DFT results

We ran r²SCAN+rVV10 on triclinic C₁₇H₁₄O₃S (#2) and found that its energy separation ΔE to the next valence band is 0.17 eV.
When triclinic C₂₈H₂₆N₄O₁₀S₂ (#2) is calculated with r²SCAN+rVV10, the energy separation ΔE to the next valence band is 0.08 eV.
We ran r²SCAN on tetragonal BaGa₄O₁₂Sb₂ (#87) and found that its energy separation ΔE to the next valence band is 0.12 eV.
When monoclinic Br₄INaSn₂ (#12) is calculated with r²SCAN+rVV10, the energy separation ΔE to the next valence band is 0.31 eV.